First-principles data

Formula	Space group	Method	Lowest optical phonon frequency at Γ (imaginary shown as negative) [cm^-1]
Pb6HgSTe6	R3m, No. 160	DFT-HSE06	-29.71